compound  space group  system  method  remark  result
GaTi3C  R-3m, rhombohedral  -  PBEsol  -  mean density of states in a window of roughly ±0.4 eV centred on EF 0.656 states/eV per atom
SrHf3N4  P63/mmc  -  r2SCAN+SOC  -  mean density of states in a window of roughly ±0.4 eV centred on EF 0.240 states/eV per atom
NbSn3S7Se  P3m1  Sb substituting for Se, 1 in 4  r2SCAN  -  mean density of states in a window of roughly ±0.4 eV centred on EF 0.180 states/eV per atom
ZnLa2Ca  P4/mmm, tetragonal  neutral La on the Ca site (La_Ca), 32-atom cell  AM05  -  mean density of states in a window of roughly ±0.4 eV centred on EF 1.261 states/eV per atom
Sr2Cu4GeAs3  C222  Hf substituting for Sr, 1 in 6  r2SCAN  -  mean density of states in a window of roughly ±0.4 eV centred on EF 0.219 states/eV per atom
VRuFePt  Pmmm  Au substituting for Pt, 1 in 8  r2SCAN+rVV10  doubtful  mean density of states in a window of roughly ±0.4 eV centred on EF 0.699 states/eV per atom; spin polarization near the Fermi level -47.07 %; net μ_spin per cell 19.35 Bohr magnetons; largest on-site spin moment 3.137 Bohr magnetons
Zr2BiO2  I4/mmm  -  r2SCAN  -  mean density of states in a window of roughly ±0.4 eV centred on EF 0.293 states/eV per atom
NiFe3Mn3  R3m, rhombohedral  -  TM  -  mean density of states in a window of roughly ±0.4 eV centred on EF 1.002 states/eV per atom; spin polarization near the Fermi level 13.03 %; largest on-site spin moment 3.187 Bohr magnetons
CuCo4Nb  F-43m, cubic  -  r2SCAN+rVV10  -  mean density of states in a window of roughly ±0.4 eV centred on EF 0.965 states/eV per atom; spin polarization near the Fermi level -48.67 %; largest on-site spin moment 1.661 Bohr magnetons
NiPtRh2  P4/mmm, tetragonal  substitutional Cu impurity at the Ni site (Cu_Ni), 1 in 8  r2SCAN  -  mean density of states in a window of roughly ±0.4 eV centred on EF 1.147 states/eV per atom; spin polarization near the Fermi level -34.06 %; net μ_spin per cell 16.54 Bohr magnetons; largest on-site spin moment 1.056 Bohr magnetons
Pt3Rh8  C2/m, monoclinic  -  WC  -  mean density of states in a window of roughly ±0.4 eV centred on EF 1.544 states/eV per atom
Fe5Si2Ge  I4/mmm, tetragonal  -  PBEsol  -  mean density of states in a window of roughly ±0.4 eV centred on EF 0.665 states/eV per atom; spin polarization near the Fermi level 25.38 %; largest on-site spin moment 2.446 Bohr magnetons; spin-orbit-induced magnetic anisotropy energy (positive for an easy axis) -0.001 meV per atom; uniaxial magnetocrystalline anisotropy constant Ku (positive for easy axis) -0.015 MJ/m³; μ_orb of the most magnetic element 0.001 Bohr magnetons
Sc4TeSe3  Pmmm  -  r2SCAN+rVV10  -  mean density of states in a window of roughly ±0.4 eV centred on EF 0.628 states/eV per atom
Pt3SnSe8  P-3m1, trigonal  neutral Pt on the Se site (Pt_Se) (site 1 of 4), 36-atom cell  HSE06+D3(BJ)  -  mean density of states in a window of roughly ±0.4 eV centred on EF 0.062 states/eV per atom
BiPtCa4O  I4mm, tetragonal  neutral Ca on the Bi site (Ca_Bi), 35-atom cell  vdW-DF2  -  mean density of states in a window of roughly ±0.4 eV centred on EF 0.457 states/eV per atom
BaGe2  Cmmm, orthorhombic  -  PBEsol  -  mean density of states in a window of roughly ±0.4 eV centred on EF 0.486 states/eV per atom
InAgAu  P3m1, trigonal  neutral Au monovacancy (V_Au) (site 4 of 4), 48-atom cell  LDA  doubtful  mean density of states in a window of roughly ±0.4 eV centred on EF 0.289 states/eV per atom
cubic CuKF3  -  substitutional Fe impurity at the Cu site (Fe_Cu), 1 in 7  r2SCAN  doubtful: two programs disagree under PBEsol  mean density of states in a window of roughly ±0.4 eV centred on EF 0.163 states/eV per atom; net μ_spin per cell 0.000 Bohr magnetons
Ni2TiSi6  P-3m1, trigonal  neutral Ni monovacancy (V_Ni), 36-atom cell  vdW-DF-cx  -  mean density of states in a window of roughly ±0.4 eV centred on EF 0.394 states/eV per atom
Nb2Te  P4/nmm, tetragonal  neutral Nb monovacancy (V_Nb) (13-fold site), 24-atom cell  HSE06+D3(BJ)  -  mean density of states in a window of roughly ±0.4 eV centred on EF 0.453 states/eV per atom
Al4CuAg3La2  C222, orthorhombic  -  PBEsol  -  mean density of states in a window of roughly ±0.4 eV centred on EF 0.622 states/eV per atom
WTiSi4  C2/m, monoclinic  -  WC  -  mean density of states in a window of roughly ±0.4 eV centred on EF 0.436 states/eV per atom
VTiSrO5  C2/c, monoclinic  -  PBEsol  -  mean density of states in a window of roughly ±0.4 eV centred on EF 0.402 states/eV per atom; spin polarization near the Fermi level 56.81 %; largest on-site spin moment 0.509 Bohr magnetons
Ag7Al  P4/mmm  Ge substituting for Al, 1 in 4  PBEsol  -  mean density of states in a window of roughly ±0.4 eV centred on EF 0.289 states/eV per atom
In3Pt2  P-3m1, trigonal  substitutional Mg impurity at the In site (Mg_In) (6-fold site), 1 in 18  r2SCAN  -  mean density of states in a window of roughly ±0.4 eV centred on EF 0.228 states/eV per atom
GaZn5Mn2  Pbam, orthorhombic  -  PBEsol  -  mean density of states in a window of roughly ±0.4 eV centred on EF 0.461 states/eV per atom; spin polarization near the Fermi level -8.83 %; largest on-site spin moment 2.693 Bohr magnetons
Ir5Sc6Mg  C2/m, monoclinic  -  BEEF-vdW  -  mean density of states in a window of roughly ±0.4 eV centred on EF 0.389 states/eV per atom
ZnAuY2  P4/mmm, tetragonal  substitutional Pd impurity at the Au site (Pd_Au), 1 in 8  N12  -  mean density of states in a window of roughly ±0.4 eV centred on EF 0.727 states/eV per atom
cubic SnNb3  -  -  r2SCAN+SOC  -  mean density of states in a window of roughly ±0.4 eV centred on EF 1.107 states/eV per atom
Ga2Zn6Y  P4/mmm, tetragonal  substitutional La impurity at the Y site (La_Y), 1 in 4  r2SCAN+SOC  -  mean density of states in a window of roughly ±0.4 eV centred on EF 0.218 states/eV per atom
SnSbTe3  P-1  -  HSE06  -  mean density of states in a window of roughly ±0.4 eV centred on EF 0.370 states/eV per atom
CuTi6TeSe  P-6, hexagonal  -  HSEsol+SOC  -  mean density of states in a window of roughly ±0.4 eV centred on EF 0.456 states/eV per atom